We ran optB88-vdW//rev-vdW-DF2 on the reaction 2 NH2* → NH3* + NH* on Mo/N-terminated β-Mo2N(001) (remark: the same calculation in rev-vdW-DF2 missed its lab check; the barrier may be too low, as DFT didn't follow the whole path) and found that its E_a relative to separately adsorbed reactants is 0.72 eV. We ran r2SCAN+rVV10 on the etch step (*Si)2(*SiF)SiF + F2(g) → (*Si)2SiF2 + *SiF2 (F2 breaking the Si-Si dimer bond; biaxially strained by -2%) on Si(100)-2×1 with the dangling bond of every dimer atom saturated by one F (1.14 nm² cell) and found that its length of the new Si-F bond in the product (shorter of two) is 1.58 Å and its length of the new Si-F bond in the product (longer of two) is 1.58 Å. When a Ga atom (bonded to 5 O at 1.84 to 2.20 Å) in amorphous multicomponent oxide with In, Ga and Zn cations in a mole ratio of 2:1:1 (defect-free, quenched sample 6) is calculated with r²SCAN (remark: such values missed their lab check; a learned potential made the glass), the ⁷¹Ga NMR quadrupolar coupling parameter C_Q is -7.9 MHz and the quadrupolar asymmetry is 0.72. When self-trapped holes (a peroxide at charge +2) in amorphous In-Ga oxide (In:Ga = 3:1) (on atoms within a few Å of an O site at the top of the valence band, originally bonded to Ga at 1.90 Å, In at 2.13 Å, In at 2.18 Å, Fermi level at the conduction band minimum, against the perfect film) is calculated with HSE06 (relaxed in HSE06) (remark: a learned potential made the glass; not checked against measurements, and a related check on crystals missed; one site in one model), the formation energy at charge +1 is 1.48 eV. When a lone Ru adatom on the Si-alloyed Co(0001) surface, with Si in 25% of top-layer sites is calculated with RPBE (remark: the added element's arrangement is assumed), the distance to the closest Co atom at the transition state for the easiest surface hop is 2.33 Å, the saddle-point height over the outermost atom of the clean surface, lowest-energy hopping path is 1.80 Å, the Bader charge at the saddle point for the most favorable hop is -0.04 e and the magnitude of the Hirshfeld atomic spin population N↑ − N↓ of the adatom at the easiest hop's saddle point is 2.24 Bohr magnetons. When loss of H from the side group of cyclo[C(C(C)(CH3))CHCHC(CH2)CHCH]* to the surface, giving cyclo[C(C(C)(CH2))CHCHC(CH2)CHCH]* + H*, on Ru(0001) is calculated with harmonic transition-state theory on rev-vdW-DF2 (remark: this method missed its lab check on barriers), the base-10 logarithm of the forward reaction rate constant in s⁻¹ at 200 °C is 5.9, the base-10 logarithm of the forward reaction rate constant in s⁻¹ at 300 °C is 7.1, the base-10 logarithm of the forward reaction rate constant in s⁻¹ at 400 °C is 7.9 and the lg(k_rev/s⁻¹) at 300 °C, site-normalised, unit coverages is 7.0. When the aqueous reaction between the HF2⁻ anion and Si(CH2SiH3)2(OH)-CH2SiH3 (a cluster analogue of SiC or SiCO) that breaks the Si–C linkage (3 further explicit waters, etchant at 1 mol/L, an alternative to the lowest path found, dissociative path) is calculated with LC-ωPBE-D3(BJ)/SMD//B3LYP-D4 (remark: this method missed its lab check; rough, as a constrained structure stands in for a saddle), the free energy of activation ΔG_act (25 °C, max. rise from reactants or any prior minimum) is 173.5 kJ mol⁻¹. When the wet-etch step in which aqueous OH⁻ breaks the Si-O bond of SiH2(OH)-OSiH3 (a cluster representing HSQ) (3 further explicit waters, etchant at 1 mol/L, associative path) is calculated with DLPNO-CCSD(T)/CBS//B3LYP-D4 plus ωB97M-V/SMD solvation (remark: this method missed its lab check; the change with temperature is unreliable), the log10 of the Eyring rate constant per bond (s⁻¹) at 80 °C and 1 M etchant is 4.5.